Calculated properties

- SnCs<sub>3</sub>F<sub>5</sub> (space group Amm2, orthorhombic): DFT-r2SCAN net magnetic moment 0.0 μB/atom
- Ga<sub>4</sub>La (space group I4/mmm, tetragonal): DFT-r2SCAN net magnetic moment 0.0 μB/atom
- RbSnClF2 (space group Cmc21): DFT-HSE06 net magnetic moment 0.0 μB/atom
- TaOsK<sub>2</sub>O<sub>6</sub> (space group Fm-3m, cubic): DFT-r2SCAN net magnetic moment 0.0 μB/atom